Task: estimate the HISS result for N_O point defect close to the interface of amorphous Al2O3 on amorphous InGa3Zn2O8 (5.2 Å into the amorphous Al2O3 from interface 1, at a site bonded to 4 Al, Fermi level at the VBM of amorphous InGa3Zn2O8, against N2 molecules and O2 molecules) (remark: one site in one model; includes a wider rearrangement of the stack; not checked against measurements).
Answer: formation energy (charge +3) -1.79 eV and formation energy (charge +2) 0.73 eV